DFT results

Formula; Space group; Case; Functional; Result
MnVHf; Imma; under uniaxial strain of -2% in the [001] direction; GGA-PBE; "largest Hf–ligand distance in the first coordination shell 3.099 Å; average lateral strain 0.746 %"
Li2Cl3; R-3c; -; GGA-PBEsol; calculated bandgap energy 0.00 eV